First-principles data

compound & space group & case & functional & result \\
\hline
GaIn$_{7}$P$_{6}$As$_{2}$ & P3m1 & substitutional Pb on the In site (site 7 of 7), substitution level 1/21 & DFT-r2SCAN & unit-cell parameter a 4.181 Å; lattice constant c 27.45 Å; mean distance between the dopant and its 4 nearest neighbours 2.686 Å; change in cell volume per atom 0.978 % \\
Sc$_{5}$CN$_{4}$ & I4/m & (110) face, t$_{film}$ = 10.1 Å & HISS & calculated band gap 0.00 eV \\
SnAl$_{4}$La$_{2}$Si$_{3}$ & Amm2 & - & DFT-PBEsol & bulk elastic modulus 77 GPa \\
Hf3TiSe8 & P-3m1 & - & DFT (LDA) & N(E) within ~0.4 eV of E$_{F}$ 0.219 states/eV per atom \\